Computed values

According to MACE-MPA-0 (machine-learned potential), MgYRh₂Ga₂ in P3̄m1 has a formation energy per atom of -0.74 eV atom⁻¹. At the r2SCAN meta-GGA level, Cu2SnBi in P3m1 shows a formation energy per atom of 0.09 eV atom⁻¹. According to r2SCAN meta-GGA, RhSnTe in P2₁/c has a formation energy per atom of -0.53 eV atom⁻¹. At the DFT (PBEsol) level, RuCo₅ in P6̄2m shows a formation energy per atom of 0.09 eV atom⁻¹. At the DFT (PBEsol) level, Mn₃Sn in Pm3̄n (remark: not the ground state) shows a formation energy per atom of 0.25 eV atom⁻¹. According to MS2, RbMgAuTe2 in Cmme (remark: doubtful: it includes the strain energy of another functional's geometry) has a formation energy per atom of -0.75 eV atom⁻¹. At the OFR2 level, Mg₃HfAu₄ in P4/mmm shows a formation energy per atom of -0.55 eV atom⁻¹. According to DFT (PBEsol), Mn2Fe4PtNi5 in Pmm2 has a formation energy per atom of -0.02 eV atom⁻¹. According to SevenNet-l3i5 (machine-learned potential), La₃Ni₂Sn₇ in Cmmm has a formation energy per atom of -0.66 eV atom⁻¹. At the r2SCAN meta-GGA level, FrKLuAgCl₆ in F4̄3m shows a formation energy per atom of -2.08 eV atom⁻¹. According to HSE06 hybrid DFT, Sc₂FeAg in P4/mmm (remark: doubtful: it includes the strain energy of another functional's geometry) has a formation energy per atom of -0.02 eV atom⁻¹. According to mBEEF, Ba2Cu4Zn3Ga in P-4m2 (remark: doubtful: it includes the strain energy of another functional's geometry) has a formation energy per atom of -0.15 eV atom⁻¹. According to DFT (PBEsol), ZrNbSi2Sb2 in P4mm has a formation energy per atom of -0.60 eV atom⁻¹. At the DFT (PBEsol) level, Cu2Ge in Fm-3m shows a formation energy per atom of 0.13 eV atom⁻¹. According to vdW-DF-cx, RhPt₈ in I4/mmm (remark: doubtful: it includes the strain energy of another functional's geometry) has a formation energy per atom of 0.00 eV atom⁻¹. According to r2SCAN meta-GGA, AuCo₂InSn₄ in P3̄m1 has a formation energy per atom of 0.01 eV atom⁻¹. At the PET-OMat-S (machine-learned potential) level, Zr₃B₂ in P4/mbm shows a formation energy per atom of -0.44 eV atom⁻¹. At the r2SCAN meta-GGA level, LaCeCu₂Si₂ in P3̄m1 shows a formation energy per atom of -0.66 eV atom⁻¹. At the DFT (PBEsol) level, Ca₄Ni₄Al in C2/m shows a formation energy per atom of -0.22 eV atom⁻¹. According to r2SCAN meta-GGA, lanthanum monogermanide in P6₃/mmc (wurtzite-type initial configuration) has a formation energy per atom of -0.40 eV atom⁻¹. At the PET-OMat-S (machine-learned potential) level, TiVB₂ in Amm2 shows a formation energy per atom of -0.84 eV atom⁻¹. According to vdW-DF-cx, Zr₄WN₄ in I4/m (remark: doubtful: it includes the strain energy of another functional's geometry) has a formation energy per atom of -1.78 eV atom⁻¹. At the r2SCAN meta-GGA level, YRu₂Cu₃ in P6/mmm shows a formation energy per atom of 0.00 eV atom⁻¹. At the vdW-DF2 level, RbPdAu₃C₆N₆ in P312 (remark: doubtful: it includes the strain energy of another functional's geometry) shows a formation energy per atom of 0.10 eV atom⁻¹.